Computed values

Q: What does r2SCAN give for orthorhombic Pd3Cu3Au2 (Pmmm)?
A: The plasma frequency is 6.10 eV, the rms Fermi velocity is 7.63 ×10⁵ m/s, the resistivity times mean free path is 10.7 ×10⁻¹⁶ Ω m², the lowest plasma frequency is 5.96 eV, the highest plasma frequency is 6.30 eV and the resistivity times mean free path along best axis is 10.3 ×10⁻¹⁶ Ω m².

Task: estimate the r2SCAN result for monoclinic La2AuSn2 (C2/m).
Answer: magnetic moment 0.17 μB/atom

Task: estimate the r2SCAN result for orthorhombic SrRhAl4 (Pmma).
Answer: resistivity times mean free path along worst axis 29.9 ×10⁻¹⁶ Ω m²

Q: What does r2SCAN give for TiV12Mo6 (P-1)?
A: The site moments (Ti) is 0.16 μB.

Task: estimate the r²SCAN+rVV10 result for KNi2Te3 (P-3m1).
Answer: formation energy -0.42 eV/atom

Task: estimate the HSE06 result for C14H12N2O6Zn (C2/c).
Answer: computed least direct gap 3.14 eV and computed band gap with spin-orbit coupling 3.13 eV

Task: estimate the r2SCAN result for tetragonal Ru2PdGa3 (P4/mmm).
Answer: mean interband ε2 from 800 to 2500 nm 22

Q: What does r2SCAN give for Ti2NiRh (P4/mmm)?
A: The elastic constant (C11) is 233 GPa, the elastic constant (C12) is 132 GPa, the elastic constant (C13) is 177 GPa, the elastic constant (C33) is 232 GPa, the elastic constant (C44) is 52.3 GPa and the elastic constant (C66) is 57.6 GPa.